Simulation summary

compound, space group, case, theory, M_tot per cell [μ_B], largest local magnetic moment (spin contribution) [μ_B]
TaLi₂SbO₆, R3, "Vac_{Sb}× center, supercell of 40 atoms", PBE, 5, 0.811